DFT results

Calculations on Mg2TiGeO6 (R3) with SevenNet-l3i5+D3(BJ) (machine-learned potential) yield a bulk modulus of 175 GPa. With MACE-MPA-0 (machine-learned potential), we obtain for trigonal AlCoCu (#156) a bulk modulus of 137 GPa.